We ran DFT-r2SCAN on S3Sc5SeSi (space group No. 8) and found that its energy of formation is -1.85 eV/atom.
We ran SCAN on Sc5SiSe4 (space group I4/m) (remark: doubtful: it includes the strain energy of another functional's geometry) and found that its energy of formation is -1.64 eV/atom.
When GeSc6Te5 (space group No. 12) is calculated with DFT-HSE06, the energy of formation is -1.28 eV/atom.
When Co6Pd2FeNi (space group Amm2) is calculated with BEEF-vdW (remark: doubtful: it includes the strain energy of another functional's geometry), the energy of formation is 0.07 eV/atom.
When AgAs2Na5S8 (space group No. 6) is calculated with PET-OMAD-S (machine-learned potential), the energy of formation is -0.60 eV/atom.
When AsMnNb (space group No. 189) is calculated with PET-OMat-S (machine-learned potential) (remark: not the ground state), the energy of formation is -0.43 eV/atom.
When CoGe4NbNi3W3 (space group No. 6) is calculated with DFT-r2SCAN, the energy of formation is -0.11 eV/atom.
We ran DFT-PBEsol on F8Zn2Zr (space group No. 12) and found that its energy of formation is -2.89 eV/atom.
We ran DFT-PBEsol on AgInMgSe3 (space group No. 8) and found that its energy of formation is -0.64 eV/atom.
When Ge3SeSn2Te4 (space group No. 44) is calculated with optPBE-vdW (remark: doubtful: it includes the strain energy of another functional's geometry), the energy of formation is -0.15 eV/atom.
We ran N12 on CdHg4S2Se4Zn (space group No. 8) and found that its energy of formation is -0.30 eV/atom.
We ran DFT-HSE06 on FLaO4Te (space group No. 12) and found that its energy of formation is -2.17 eV/atom.
When HfPt2Se3Te3 (space group No. 8) is calculated with DFT-r2SCAN (remark: doubtful: it includes the strain energy of another functional's geometry), the energy of formation is -0.71 eV/atom.
When ScAuCuGa (space group F-43m) is calculated with DFT (LDA) (remark: doubtful: it includes the strain energy of another functional's geometry), the energy of formation is -0.52 eV/atom.
When Co3MoW2 (space group No. 25) is calculated with PET-OMat-S (machine-learned potential), the energy of formation is 0.13 eV/atom.
When GeSi2Ta3Zr3 (space group No. 189) is calculated with PET-OMAD-S (machine-learned potential), the energy of formation is -0.65 eV/atom.